We ran r2SCAN meta-GGA on an O atom (bonded to 1 In, 2 Ga and 1 Zn; 2.57 Å from the defect) at an O vacancy with one H 3.5 Å away (charge -1; as H on metal; the missing O was bonded to 2 In and 1 Zn; the metals nearest to the vacant site are In at 1.6 Å, Zn at 1.7 Å, Zn at 1.8 Å, In at 3.6 Å and Zn at 4.0 Å) in amorphous In-Ga-Zn oxide (In:Ga:Zn = 2:1:2) (remark: not checked against measurements; a learned potential made the glass; metals trap two of the electrons, and in HSE06 such forms are almost never as stable as charge +1; without the cell's charged background, about 0.2 eV higher per unit of positive charge; with the core hole its sign may differ) and found that its O 1s XPS binding energy shift (initial-state approximation) referenced to the mean of all O sites in the defect-free film is 0.70 eV and its initial-state O 1s core-level shift (CLS) from the same atom's binding energy in the pristine structure is 0.15 eV.
When the gas-phase protolysis Ir(acac)3 + CH3OH → Ir(CH3O)(acac)2 + Hacac (Hacac: acetylacetone (enol), acac: acetylacetonate) is calculated with PW6B95-D3(BJ)//ωB97X-D3(BJ) (remark: the same calculation in ωB97M-V missed its lab check on activation energies; the saddle lies below the separated products), the enthalpy of activation at 298 K (singlet pathway, from separated reactants) is 87.4 kJ mol⁻¹.
We ran r2SCAN on HSE06 geometries on the lithium-magnesium pair (Li_Ga–Mg_Ga) in hexagonal gallium mononitride (charge -1, spin 1, about Cs symmetry, nucleus: N with 2 Ga at 1.92 Å, 1 Mg at 2.04 Å and 1 Li at 2.19 Å, with the most spin) (remark: in a test radical the isotropic part was over 25% off the all-electron value) and found that its isotropic ¹⁴N hfcc is 23.4 MHz and its axial part b of the ¹⁴N hyperfine interaction (A∥ = a_iso + 2b) is 17.0 MHz.
When bulk InSb (F-43m) in which 3.12% of the antimony sites are occupied by tellurium (impurity density 4.5×10²⁰ cm⁻³) (periodic array of neutral dopants, at the undoped r2SCAN+rVV10 lattice, no spin-orbit coupling) is calculated with TASK on r2SCAN geometries (remark: not checked against measurements; the sampled k-points may miss some valleys), the E_F − E_CBM of the pure host at equal electron concentration with a homogeneous compensating background charge is 0.991 eV.